intermetallic La<sub>3</sub>Au<sub>9</sub>In<sub>2</sub> in Immm, orthorhombic | r²SCAN | real part of the dielectric function at 633 nm -9.5 | imaginary part of the dielectric function at 633 nm 15
Pd2GeAs in Pmc21 | r²SCAN | average Pd Bader charge -0.21 e | average Ge Bader charge 0.39 e | average As Bader charge 0.02 e
FeBO<sub>3</sub> in P6<sub>3</sub>/mmc, hexagonal | r²SCAN+U shifted to the HSE06 gap | long-wavelength refractive index 1.89 | high-frequency dielectric constant 3.58 | index of refraction at 589 nm 1.99 | birefringence in the long-wavelength limit 0.025 | optical anisotropy Δn (589 nm) 0.046 | constringence 10; vs observed: FeBO3 (calcite type, R-3c): refractive index 2.1 (single crystal, at 525 nm)
silver indium fluoride (AgInF<sub>5</sub>) in Immm, orthorhombic | r²SCAN shifted to the HSE06 gap | n (E ∥ a, λ = 589 nm) 1.71 | refractive index for 589 nm light polarised parallel to the b-axis 1.57 | index of refraction along c at a wavelength of 589 nm 1.80